Calculated properties

Compound  Case  Functional  Remark  Vertical trap level above EV of In0.5Ga0.5As, charge state -2 → -3 [eV]  Lattice relaxation energy following the vertical -2 → -3 transition [eV]  Vertical trap level above EV of In0.5Ga0.5As, charge state -3 → -2 [eV]  Lattice relaxation energy following the vertical -3 → -2 transition [eV]  ΔQ (-2/-3) [amu^½ Å]
near-interface As vacancy at Al2O3 on cation-terminated In0.5Ga0.5As(001)  2.0 Å into the In0.5Ga0.5As from interface 1, the upper cation-terminated (001) face of In0.5Ga0.5As against Al2O3, at a site bonded to 2 Ga + 2 In  DFT-HSE06  one site in one model; one charge is only metastable; includes a wider rearrangement of the stack; not converged with the cell's size; this method missed its lab check; includes rebonding  1.32  0.05  1.00  0.27  5.1